orthorhombic Fe2TlSe2 (Cmcm) by r²SCAN shifted to the HSE06 gap -> calculated onset energy in excess of the band gap E_g 0.04 eV, direct-transition absorption onset at α = 10 × 10⁴ cm⁻¹ 1.33 eV, direct absorption coefficient at 589 nm 19 per μm, ideal PCE at 0.5 μm absorber thickness (direct transitions only) 30.2 %